Simulation summary

hexagonal intermetallic AgMg₂ in P6₃/mmc, hexagonal; PET-OMAD-S (machine-learned potential); elastic modulus C44 1.85 GPa; highest Γ-point phonon frequency of the simulation cell 454.7 cm⁻¹; Hill-averaged Poisson ratio 0.398